Calculated properties

Q: What does r2SCAN+rVV10 give for a-Ta₀.₆₅Si₀.₂₁Hf₀.₁₄O₂.₃₂₅ (remark: a learned potential made the glass)?
A: The density (d) is 6.724 g/cm^3, the elastic modulus is 86.1 GPa, the average cation coordination number is 5.30, the average nearest-neighbor bond length is 1.917 angstrom and the E_form is -3.09 eV/atom.

Task: estimate the DFT-r2SCAN result for a-Zr₀.₁₂Te₀.₈₈O₂ (remark: a learned potential made the glass).
Answer: low-frequency dielectric constant 22.3

Q: What does r2SCAN+rVV10 give for a-Zn₀.₄₉Sn₀.₃₉Ga₀.₁₂O₁.₄₅ (remark: a learned potential made the glass)?
A: The density (d) is 6.130 g/cm^3, the elastic modulus is 114 GPa, the average cation coordination number is 5.03, the average nearest-neighbor bond length is 2.021 angstrom and the E_form is -1.72 eV/atom.

Q: What does DFT-r2SCAN give for indium zinc silicon tin oxide glass (Zn/(In+Zn+Si+Sn) = 0.31, Si/(In+Zn+Si+Sn) = 0.16, Sn/(In+Zn+Si+Sn) = 0.06) (remark: a learned potential made the glass)?
A: The low-frequency dielectric constant is 12.8.

Q: What does r2SCAN with HSE06's shift give for a-Sc₀.₅Ta₀.₅O₂ (remark: a learned potential made the glass)?
A: The calculated Tauc-plot optical bandgap is 4.90 eV and the refractive index n at λ = 633 nm is 2.142.

Task: estimate the r2SCAN+rVV10 result for a-Y₀.₃₁Si₀.₂₄Zr₀.₂₄Hf₀.₂₁O₁.₈₄₅ (remark: a learned potential made the glass).
Answer: density (d) 5.560 g/cm^3, elastic modulus 115 GPa, average cation coordination number 5.85, average nearest-neighbor bond length 2.104 angstrom and E_form -3.57 eV/atom

Task: estimate the r2SCAN with HSE06's shift result for a-Hf₀.₇₁La₀.₁₇Al₀.₁₂O₁.₈₅₅ (remark: a learned potential made the glass).
Answer: calculated Tauc-plot optical bandgap 5.56 eV and refractive index n at λ = 633 nm 2.043

Q: What does r2SCAN with HSE06's shift give for a-Si₀.₆₇P₀.₁₇Li₀.₁₆O₁.₈₄₅ (remark: a learned potential made the glass)?
A: The calculated Tauc-plot optical bandgap is 7.47 eV and the refractive index n at λ = 633 nm is 1.468.

Q: What does DFT-r2SCAN give for amorphous Al₇Ni₇₇Zr₁₆ alloy (remark: a learned potential made the glass)?
A: The density (d) is 8.221 g/cm^3, the mean coordination number is 12.1, the average nearest-neighbor bond length is 2.588 angstrom and the E_form is -0.255 eV/atom.

Task: estimate the r2SCAN with HSE06's shift result for a-Ta₀.₅₁Si₀.₄₉O₂.₂₅₅ (remark: a learned potential made the glass).
Answer: calculated Tauc-plot optical bandgap 5.05 eV and refractive index n at λ = 633 nm 1.762

Task: estimate the r2SCAN+rVV10 result for amorphous In50Sn28Al16Zn6 oxide (remark: a learned potential made the glass).
Answer: density (d) 6.208 g/cm^3, elastic modulus 111 GPa, average cation coordination number 5.47, average nearest-neighbor bond length 2.075 angstrom and E_form -1.97 eV/atom

Task: estimate the DFT-r2SCAN result for amorphous Ge36P7Se51S6 (remark: a learned potential made the glass).
Answer: low-frequency dielectric constant 11.0

Q: What does DFT-r2SCAN give for a-As₄₃S₁₀Se₁₇Te₃₀ (remark: a learned potential made the glass)?
A: The low-frequency dielectric constant is 19.1.

Q: What does r2SCAN with HSE06's shift give for a-Al₀.₇₁Ti₀.₁₃Zr₀.₁Si₀.₀₆O₁.₆₄₅ (remark: a learned potential made the glass)?
A: The calculated Tauc-plot optical bandgap is 4.43 eV and the refractive index n at λ = 633 nm is 1.814.

Q: What does r2SCAN+rVV10 give for amorphous In79Si21 oxide (remark: a learned potential made the glass)?
A: The density (d) is 5.964 g/cm^3, the elastic modulus is 96.1 GPa, the average cation coordination number is 5.30, the average nearest-neighbor bond length is 2.075 angstrom and the E_form is -2.05 eV/atom.

Task: estimate the DFT-r2SCAN result for amorphous Co38Fe38P24 (remark: a learned potential made the glass).
Answer: density (d) 7.471 g/cm^3, mean coordination number 12.0, average nearest-neighbor bond length 2.519 angstrom and E_form -0.164 eV/atom

Task: estimate the r2SCAN with HSE06's shift result for a-Ga₀.₅₂Zn₀.₁₉Si₀.₁₇In₀.₁₂O₁.₄₉ (remark: a learned potential made the glass).
Answer: refractive index n at λ = 633 nm 1.855

Task: estimate the r2SCAN+rVV10 result for amorphous Zn74Hf20Sn6 oxide (remark: a learned potential made the glass).
Answer: density (d) 6.555 g/cm^3, elastic modulus 104 GPa, average cation coordination number 4.66, average nearest-neighbor bond length 2.018 angstrom and E_form -2.11 eV/atom

Q: What does r2SCAN+rVV10 give for a-ZrHfAlSiOxNy (Zr:Hf:Al:Si = 64:16:12:8, O:N = 87:13) (remark: a learned potential made the glass)?
A: The density (d) is 5.712 g/cm^3, the elastic modulus is 139 GPa, the average cation coordination number is 5.94, the average nearest-neighbor bond length is 2.078 angstrom and the E_form is -3.28 eV/atom.

Q: What does r2SCAN+rVV10 give for a-Zr₀.₉₅Sr₀.₀₅O₁.₉₅ (remark: a learned potential made the glass)?
A: The density (d) is 5.499 g/cm^3, the elastic modulus is 141 GPa, the average cation coordination number is 6.63, the average nearest-neighbor bond length is 2.164 angstrom and the E_form is -3.66 eV/atom.

Task: estimate the DFT-r2SCAN result for a-SiAlOxNy (Si:Al = 94:6, O:N = 6:94) (remark: a learned potential made the glass).
Answer: low-frequency dielectric constant 8.26

Q: What does r2SCAN with HSE06's shift give for amorphous Nb95La5 oxide (remark: a learned potential made the glass)?
A: The calculated Tauc-plot optical bandgap is 4.14 eV.

Task: estimate the DFT-r2SCAN result for a-Si₀.₃₅Al₀.₃₁B₀.₂P₀.₁₄O₁.₈₁₅ (remark: a learned potential made the glass).
Answer: low-frequency dielectric constant 4.51

Q: What does r2SCAN+rVV10 give for a-Ga₈Ge₁₈Sb₁₆Se₅₈ (remark: a learned potential made the glass)?
A: The density (d) is 4.839 g/cm^3, the elastic modulus is 21.0 GPa, the mean coordination number is 2.79, the average nearest-neighbor bond length is 2.506 angstrom and the E_form is -0.262 eV/atom.

Q: What does r2SCAN+rVV10 give for a-Hf₀.₅Al₀.₃₉Si₀.₁₁O₁.₈₀₅ (remark: a learned potential made the glass)?
A: The density (d) is 6.547 g/cm^3, the elastic modulus is 125 GPa, the average cation coordination number is 5.39, the average nearest-neighbor bond length is 1.970 angstrom and the E_form is -3.44 eV/atom.

Q: What does r2SCAN+rVV10 give for a-Si–C–H (11 at.% Si, 58 at.% C and 31 at.% H, mass density 1.787 g cm⁻³) (remark: a learned potential made the glass)?
A: The elastic modulus is 93.0 GPa, the mean coordination number is 3.35, the average nearest-neighbor bond length is 1.626 angstrom, the E_form is 0.230 eV/atom and the hydrostatic pressure is 0.30 GPa.

Task: estimate the r2SCAN+rVV10 result for a-Zn₀.₇Zr₀.₃O₁.₃ (remark: a learned potential made the glass).
Answer: density (d) 5.504 g/cm^3, elastic modulus 107 GPa, average cation coordination number 4.80, average nearest-neighbor bond length 2.038 angstrom and E_form -2.35 eV/atom

Task: estimate the DFT-r2SCAN result for amorphous Ge48Se39Te13 (remark: a learned potential made the glass).
Answer: low-frequency dielectric constant 21.1

Q: What does DFT-r2SCAN give for amorphous Si78Mg22 oxide (remark: a learned potential made the glass)?
A: The E_form is -2.897 eV/atom.

Q: What does r2SCAN with HSE06's shift give for amorphous In71Ge29 oxide (remark: a learned potential made the glass)?
A: The refractive index n at λ = 633 nm is 2.018.

Task: estimate the r2SCAN+rVV10 result for a-Al₀.₆₆La₀.₂₂Y₀.₁₂O₁.₅ (remark: a learned potential made the glass).
Answer: density (d) 4.220 g/cm^3, elastic modulus 108 GPa, average cation coordination number 5.16, average nearest-neighbor bond length 2.081 angstrom and E_form -3.43 eV/atom

Task: estimate the r2SCAN with HSE06's shift result for a-As₂₈Ge₄₂Se₃₀ (remark: a learned potential made the glass).
Answer: refractive index n at λ = 1550 nm 3.964